Computed values

Al7SiP6As2 (space group Imm2), middle pair by r2SCAN meta-GGA -> unit cell dimension a 7.828 angstrom, unit-cell parameter b 7.836 angstrom, unit-cell parameter c 21.70 angstrom, closest separation of the Si atom pair 5.363 angstrom
Sr3Ga2As4 (space group C2/m, no. 12), Cd(Ga), 1-in-6 replacement by r2SCAN meta-GGA (remark: doubtful) -> unit cell dimension a 14.23 angstrom, volumetric strain based on volume per atom -2.118 %
Se2O (space group C2, no. 5) by rev-vdW-DF2 (remark: doubtful) -> unit cell dimension a 6.512 angstrom, unit-cell parameter b 3.988 angstrom, ⟨dNN⟩ 1.918 angstrom, average nearest-neighbor distance around O (CN = 2) 1.918 angstrom
AgCu4Zn8 (space group C2/m, no. 12) by r2SCAN meta-GGA -> unit cell dimension a 9.819 angstrom, unit-cell parameter b 8.462 angstrom, unit-cell parameter c 4.981 angstrom
LaNi4Zn2 (space group I4/mmm, no. 139) by r2SCAN meta-GGA -> unit cell dimension a 6.253 angstrom, unit-cell parameter c 5.065 angstrom, mass per unit volume 8.460 g/cm³, ⟨dNN⟩ 2.485 angstrom, minimum distance between any two atoms 2.403 angstrom
Cu5SnAs (space group P4/mmm) by r2SCAN meta-GGA -> unit cell dimension a 4.033 angstrom, unit-cell parameter c 6.267 angstrom
LaIrO4 (space group P21/c, no. 14), Co(Ir), 1-in-4 replacement by r2SCAN meta-GGA -> unit cell dimension a 7.407 angstrom, unit-cell parameter b 5.596 angstrom, unit-cell parameter c 7.731 angstrom, mean dopant–neighbour distance over the 6 closest atoms 2.004 angstrom, volumetric strain based on volume per atom -1.979 %
NaLiBe2P2 (space group P-3m1, no. 164), Ga(Be), 1-in-8 replacement by r2SCAN meta-GGA -> unit cell dimension a 3.681 angstrom, unit-cell parameter c 8.129 angstrom, mean dopant–neighbour distance over the 3 closest atoms 2.306 angstrom, volumetric strain based on volume per atom 2.493 %
TaRu3 (space group P63/mmc, no. 194) by r2SCAN meta-GGA -> unit cell dimension a 5.555 angstrom, unit-cell parameter c 4.348 angstrom, mass per unit volume 13.84 g/cm³, ⟨dNN⟩ 2.701 angstrom, minimum distance between any two atoms 2.700 angstrom
Sr4Pt3P (space group Pmm2, no. 25), Hf(Sr) (next to 4 P and 3 Pt), 1-in-16 replacement by r2SCAN meta-GGA -> unit cell dimension a 4.423 angstrom, unit-cell parameter b 4.371 angstrom, unit-cell parameter c 10.91 angstrom, volumetric strain based on volume per atom -1.754 %
astatine (At) (space group Cmce, no. 64) by HSE06+D3 -> unit cell dimension a 8.069 angstrom, unit-cell parameter b 4.740 angstrom, unit-cell parameter c 10.01 angstrom, mass per unit volume 7.285 g/cm³, ⟨dNN⟩ 2.933 angstrom, average spacing between adjacent layers 4.035 angstrom
Cd2Hg2SeTe3 (space group Pmm2, no. 25) by r2SCAN meta-GGA -> unit cell dimension a 4.578 angstrom, unit-cell parameter b 9.150 angstrom, unit-cell parameter c 6.439 angstrom
CsInBr3 (space group R-3) by DFT (PBEsol) -> unit cell dimension a 8.115 angstrom, unit-cell parameter c 19.29 angstrom, mass per unit volume 4.415 g/cm³, ⟨dNN⟩ 2.937 angstrom, minimum distance between any two atoms 2.701 angstrom
RbZn4P3 (space group R-3m, no. 166), Te(P) (4-fold site), 1-in-12 replacement by r2SCAN meta-GGA -> unit cell dimension a 4.093 angstrom, unit-cell parameter c 34.95 angstrom, mean dopant–neighbour distance over the 4 closest atoms 2.688 angstrom, volumetric strain based on volume per atom 2.533 %
RaSr3S4 (space group Cmmm) by r2SCAN meta-GGA -> unit cell dimension a 8.781 angstrom, unit-cell parameter b 12.40 angstrom, unit-cell parameter c 4.374 angstrom
Ga4Al3AsSb6 (space group Cm, no. 8), Si(Ga) (site 3 of 4), 1-in-12 replacement by r2SCAN meta-GGA -> unit cell dimension a 7.474 angstrom, unit-cell parameter b 4.326 angstrom, unit-cell parameter c 24.64 angstrom, mean dopant–neighbour distance over the 4 closest atoms 2.632 angstrom, volumetric strain based on volume per atom 0.231 %
Fe2Pt9Au (space group P4/mmm, no. 123), Al(Pt) (site 3 of 4), 1-in-36 replacement by r2SCAN meta-GGA -> unit cell dimension a 3.920 angstrom, unit-cell parameter c 11.73 angstrom, mean dopant–neighbour distance over the 12 closest atoms 2.713 angstrom, volumetric strain based on volume per atom -0.190 %
SrTa3O6 (space group R3m, no. 160), W(Ta), 1-in-15 replacement by r2SCAN meta-GGA -> unit cell dimension a 12.11 angstrom, unit-cell parameter c 2.824 angstrom, mean dopant–neighbour distance over the 6 closest atoms 2.120 angstrom, volumetric strain based on volume per atom -0.241 %
FrCrN2 (space group Fd-3m), Mo substituting for Cr, 1 in 8 by r2SCAN meta-GGA -> unit cell dimension a 8.280 angstrom, mean dopant–neighbour distance over the 4 closest atoms 1.873 angstrom, volumetric strain based on volume per atom 2.253 %
MnFeCo2 (space group I-4m2, no. 119), Ni(Co) (site 2 of 2), doped with 25% nickel by DFT (PBEsol) (remark: doubtful) -> unit cell dimension a 3.483 angstrom, unit-cell parameter c 6.947 angstrom, mean dopant–neighbour distance over the 12 closest atoms 2.463 angstrom, volumetric strain based on volume per atom 0.565 %
HgZn7SeTe7 (space group Pm, no. 6), Sb(Te) (site 3 of 7), 1-in-14 replacement by r2SCAN meta-GGA -> unit cell dimension a 7.422 angstrom, unit-cell parameter b 4.308 angstrom, unit-cell parameter c 14.27 angstrom, mean dopant–neighbour distance over the 4 closest atoms 2.624 angstrom, volumetric strain based on volume per atom -0.454 %
PdSnS4 (space group C2/m), P substituting for S (next to 1 Pd and 2 Sn), 1 in 36 by r2SCAN+D3(BJ) -> unit cell dimension a 11.12 angstrom, unit-cell parameter b 3.618 angstrom, unit-cell parameter c 6.193 angstrom, mean dopant–neighbour distance over the 3 closest atoms 2.500 angstrom, volumetric strain based on volume per atom -0.484 %
Y2Ni2Cu3 (space group C2/m) by DFT (PBEsol) -> unit cell dimension a 9.498 angstrom, unit-cell parameter b 4.002 angstrom, unit-cell parameter c 6.256 angstrom
Y3IrO7 (space group C2221) by DFT (PBEsol) (remark: not the ground state) -> unit cell dimension a 7.370 angstrom, unit-cell parameter b 10.39 angstrom, unit-cell parameter c 7.329 angstrom, mass per unit volume 6.754 g/cm³, ⟨dNN⟩ 2.081 angstrom, average nearest-neighbor distance around Ir (CN = 6) 1.969 angstrom